compound; symmetry; system; theory; remark; result
cubic silicon carbide (SiC); F4̄3m; interstitial helium at the 90° Shockley partial with an carbon core, Burgers vector 1/6⟨112⟩, line along ⟨110⟩, glide plane (111), core structure: glide set, with the double-period reconstruction, one defect per 12.3 Å of line; DFT (r2SCAN); this method missed its lab check in Si; dislocation binding energy of the defect with charge 0, positive if attractive 1.19 eV
GaAs; F-43m; P on Ga's site at the Ga core of the 30° Shockley partial, Burgers vector 1/6⟨112⟩, line along ⟨110⟩, glide plane (111), core structure: glide set, with its core atoms paired along the line, one defect per 16.0 Å of line; dielectric-dependent r2SCAN hybrid on r2SCAN geometries; "the same calculation in r2SCAN missed its lab check in Si; includes the potential of a charged line, which depends on the cell"; dislocation binding energy of the defect with charge +2, positive if attractive 1.69 eV
hexagonal gallium nitride (GaN); P6₃mc; Ga-site Ti at an a-type TED, Burgers vector 1/3⟨11-20⟩, line along [0001], glide plane (1-100), core structure: 8 ring, one defect per 10.4 Å of line; HSE06 on r2SCAN geometries; "the same calculation in r2SCAN missed its lab check in Si; the clean core has a lower form, which was corrected for; the core shifts or is rebuilt, so it depends on the defects' spacing"; dislocation binding energy of the defect with charge +1, positive if attractive 0.89 eV
cubic silicon (Si); Fd3̄m; interstitial Ag at the full screw dislocation core, Burgers vector 1/2⟨110⟩, line along ⟨110⟩, core structure: glide set, reconstructed with a double period, one defect per 15.4 Å of line; DFT (r2SCAN); "this method missed its lab check; the clean core has a lower form, which was corrected for"; "defect–dislocation interaction energy, attraction counted as positive, Fermi energy 0.21 eV above the valence band edge 1.49 eV; defect–dislocation interaction energy, attraction counted as positive, Fermi energy 0.57 eV above the valence band edge 1.49 eV"
cubic indium phosphide (InP); F4̄3m; Ga_P at the P core of the 90° Shockley partial dislocation, Burgers vector 1/6⟨112⟩, line along ⟨110⟩, glide plane (111), core structure: glide set, with the double-period reconstruction, one defect per 16.7 Å of line; HSE06 on r2SCAN geometries; the same calculation in r2SCAN missed its lab check in Si; "dislocation binding energy of the defect with charge 0, positive if attractive 1.91 eV; dislocation binding energy of the defect with charge -1, positive if attractive 1.94 eV; dislocation binding energy of the defect with charge -2, positive if attractive 2.06 eV"
cubic niobium (Nb); Im3̄m; substitutional Au (Nb site) at the 1/2⟨111⟩ dislocation of screw character, b = 1/2⟨111⟩, ξ ∥ ⟨111⟩, defect repeated periodically every 8.5 Å along the line; DFT-PBEsol; "the same calculation in r2SCAN missed its lab check in other metals; only the best place tried, as it's hardly bound or is repelled"; dislocation binding energy E_b (E_b > 0 means attraction) -0.12 eV
Zr; P63/mmc; Si on Zr's site at the prismatic ⟨a⟩ edge dislocation, Burgers vector 1/3⟨11-20⟩, line along [0001], glide plane (1-100), one defect per 10.2 Å of line; RPBE on PBEsol geometries; the same calculation in r2SCAN missed its lab check in other metals; dislocation binding energy E_b (E_b > 0 means attraction) 0.85 eV
GaSb; F-43m; Fe on Ga's site at the Sb core of the 90° Shockley partial, Burgers vector 1/6⟨112⟩, line along ⟨110⟩, glide plane (111), core structure: glide set, with the double-period reconstruction, one defect per 17.3 Å of line; HSE06 on r2SCAN geometries; "the same calculation in r2SCAN missed its lab check in Si; includes the potential of a charged line, which depends on the cell; an electronic state is unsure"; dislocation binding energy of the defect with charge -1, positive if attractive 0.62 eV